First-principles data

PBEsol run on SnSiO4(0 1 0) surface (Cmmm), thickness t = 16.1 Å finished: surface energy = 1.3 J/m²
WC run on TiSi2O6 (C2) finished: energy of formation = -2.8 eV per atom
r2SCAN run on BAl2P2As(1 0 0) surface (Imm2), thickness t = 5.5 Å finished: surface energy = 1.1 J/m²
PBE run on TaWSi4 (C2/m), Zr substituting for Ta, 1 in 6 finished: lattice constant a = 8.697 Å, lattice constant b = 3.262 Å, lattice constant c = 6.546 Å, mean distance from the doped site to its 10 nearest neighbours = 2.721 Å, change in volume per atom = 1.044 %
PBEsol run on SrBaCl4 (P4/mmm) finished: volume = 29 Å³ per atom
r2SCAN run on cubic boron phosphide(1 1 0) surface, thickness t = 20.8 Å finished: surface energy = 2.1 J/m²
PBEsol run on Fe2BaSe3(0 0 1) surface (Pnma), thickness t = 4.5 Å (remark: not the ground state) finished: electron affinity = 4.6 eV
r2SCAN run on GeSi11 (Pmm2), v_Si[0] (site 6 of 7), 24-atom host supercell, Ge-rich regime finished: defect formation energy = 3.9 eV
SCAN run on MoWTaP3 (P3m1) finished: density of states within about 0.4 eV of the Fermi level = 0.397 states/eV per atom
PBE0@PBE run on CdSnO3 (cadmium metastannate) (C2/m), v_O[0] (next to 1 Cd and 2 Sn), 30-atom host supercell finished: calculated widest gap near the Fermi level = 2.356 eV, calculated gap between filled and empty levels = 2.356 eV [lab value: undoped CdSnO3 (perovskite): band gap = 3.0 eV]
r2SCAN run on InScO3 (P3m1) finished: volume = 12 Å³ per atom
SevenNet-0 (machine-learned potential) run on SiGe3N4O2 (P1) finished: bulk modulus = 84 GPa
vdW-DF-cx run on vacancy-ordered double perovskite cesium hexachlorohafnate, Te_Cl, 1 of 24 replaced finished: net spin moment of the cell = 1 μB, largest spin moment on one atom = 0.826 μB
PBEsol run on CsRb (Pm-3m), (110) surface, 20.3 Å film (remark: doubtful) finished: density of states within about 0.2 eV of the Fermi level = 1.014 states/eV per atom
PBEsol run on SrPbTi2O6 (Fm-3m) (remark: doubtful) finished: hole mass (harmonic mean over directions) = 1.355 m_e
r2SCAN run on HfTi3N4 (Cmmm) finished: density of states within about 0.4 eV of the Fermi level = 0.408 states/eV per atom
PBEsol run on Rb3CsH4 (Pm-3m) finished: density = 2.979 g/cm³, mean distance to the nearest neighbour = 3.015 Å, lattice constant a = 6.030 Å, mean distance from Rb to its 6 nearest neighbours = 3.015 Å, mean distance from Cs to its 6 nearest neighbours = 3.015 Å
LDA run on demicheleite-(I) (bismuth sulfide iodide), Te_I, 1 of 8 replaced finished: net spin moment of the cell = 1 μB, largest spin moment on one atom = 0.749 μB
LDA run on Ni2GaAs (Pmn21), (010) surface, 10.9 Å film (remark: doubtful: it includes the strain energy of another functional's geometry) finished: surface energy = 2.1 J/m²
r2SCAN run on Al2ScN3 (Cm) finished: calculated band gap = 4.3 eV
GFN1-xTB (tight binding) run on Mo2WNbS8 (P-6m2), Sc_Mo, 1 of 8 replaced finished: density of states within about 0.4 eV of the Fermi level = 0.423 states/eV per atom
LDA run on zirconium carbosulfide MAX phase (P63/mmc), v_Zr[0], 32-atom simulation cell, with respect to the elemental phases (remark: doubtful: it includes the strain energy of another functional's geometry) finished: defect formation energy = 5.4 eV
PBE run on FeNi6 (C2/m), (100) surface, 8.2 Å film finished: net moment = 1.0 μB per atom
PBE run on PtS2 (platinum(IV) sulfide) (P-3m1), atomically thin sheet, 1 monolayer finished: electron affinity = 4.5 eV
PBEsol run on MgS (P63mc), neutral Mg vacancy (site 1 of 2), 32-atom cell finished: calculated widest gap near the Fermi level = 2.550 eV, calculated gap between filled and empty levels = 0.294 eV
PBE run on MgGeO3 (C2/m), (001) surface, 5.9 Å film finished: electron affinity = 4.4 eV
PET-OMAD-S (machine-learned potential) run on Pb2SSe (R-3m) finished: energy of formation = -0.5 eV per atom
PBE run on TaPO5 (P4/nmm) finished: density = 5.645 g/cm³, mean distance to the nearest neighbour = 1.622 Å, lattice constant a = 6.514 Å, lattice constant c = 4.047 Å, mean distance from Ta to its nearest neighbour = 1.826 Å
MACE-MPA-0 (machine-learned potential) run on MoWTa (P3m1) finished: energy of formation = -0.1 eV per atom
PET-OMat-S (machine-learned potential) run on InMn2LiTe4 (I-42m), v_Mn[0], 32-atom simulation cell, with respect to the elemental phases finished: defect formation energy = 1.0 eV
PBE run on AlGaSb2(0 1 0) surface (Pmc21), thickness t = 15.0 Å finished: electron affinity = 3.8 eV
MACE-MPA-0 (machine-learned potential) run on CoCu (C2/m), (100) surface, 20.6 Å film finished: surface energy = 1.6 J/m²